We ran r²SCAN on LiMoS2 (P-1) and found that its formation energy is -1.14 eV per atom.
We ran r²SCAN on BaNi$_2$Cd (No. 51) and found that its formation energy is -0.07 eV per atom.
We ran r²SCAN on La$_3$Au$_4$Al$_4$ (No. 71) and found that its formation energy is -0.80 eV per atom.
When LuAP (lutetium orthoaluminate) is calculated with r²SCAN, the formation energy is -3.61 eV per atom.
When Si$_{31}$O$_{60}$(AsO$_4$) (No. 5) is calculated with r²SCAN, the formation energy is -2.94 eV per atom.
We ran r2SCAN+rVV10 on Ba$_2$SrWO$_6$ (No. 12) and found that its formation energy is -3.06 eV per atom.
We ran r²SCAN on LaAu$_4$Ge$_2$ (No. 65) and found that its formation energy is -0.46 eV per atom.
When half-Heusler YPdBi (F-43m) is calculated with r²SCAN, the formation energy is -1.05 eV per atom.
We ran r²SCAN on SC16 gallium monoarsenide and found that its formation energy is -0.29 eV per atom. In the lab, GaAs (zincblende, F-43m) shows a formation enthalpy of -74 kJ/mol, or -0.383 eV/atom.
We ran r²SCAN on Ba$_2$Nb$_5$O$_9$ (No. 123) and found that its formation energy is -2.82 eV per atom.
We ran r²SCAN on Ta$_3$W$_4$ (No. 139) and found that its formation energy is -0.10 eV per atom.
When hafnium tritelluride (No. 11) is calculated with r2SCAN+D4, the formation energy is -0.73 eV per atom.